First-principles data

GGA-PBE run on Ga2InP2As in I-4m2 finished: hole effective mass mh* harmonically averaged over directions = 0.102 m₀
GGA-PBE run on Zn2CdO3 in P3m1 finished: average volume per atom = 13.8 Å³ per atom
GGA-PBEsol run on Cd4SSe2Te in P3m1, P3m1 order with 30% unlike pairs finished: relative energy vs. the P3m1 ordering with 40% heteroatomic pairs = 0.269 meV/atom
MACE-MPA-0 (machine-learned potential) run on ZrHfN in Cmmm, -1.6% (100) biaxial strain finished: average volume per atom = 15.6 Å³ per atom
rVV10 run on MnCl3 in P3212 (remark: not the ground state; doubtful: the cells may differ in a second way, such as a distortion that only some of them made, so their differences needn't come from the stated change) finished: theoretical density = 2.892 g/cm^3, c-axis length = 17.30 Å
PBE+D3(BJ) run on AlInN2 in P3m1, +1% (0001) biaxial strain finished: electron effective mass m* = 0.15 m₀
PBE0@PBE run on YTaO4 in P-4m2, at 4 GPa finished: computed energy band gap = 5.04 eV [expt.: YTaO4 (phase not stated) at ambient pressure: optical gap 5.2 eV (luminescence excitation spectrum)]
MACE-MPA-0 (machine-learned potential) run on AlGaP2 in R3m, R3m chemical order, 12% hetero-pairs finished: relative energy vs. the R3m ordering with 25% heteroatomic pairs = -1.549 meV/atom
PET-MAD-S 1.6 (machine-learned potential) run on Al2Ti3Y3C2 in P4mm, +1.5% (100) biaxial strain finished: energy relative to the unstrained structure = 5.727 meV/atom, average in-plane stress (tensile positive) = 3.091 GPa
r2SCAN+D3(BJ) run on Ca2SrF6 in I4/mmm finished: average volume per atom = 14.2 Å³ per atom
r²SCAN run on HfTiGe2Si2 in C2 (remark: doubtful: it includes the strain energy of another functional's geometry) finished: heat of formation = -0.41 eV per atom
GGA-PBEsol run on Cd3F2Br2Cl2 in Fmmm finished: lowest zone-center optical phonon frequency (negative if imaginary) = -32.00 cm^-1, orientationally averaged electronic relative permittivity εr,∞ = 3.152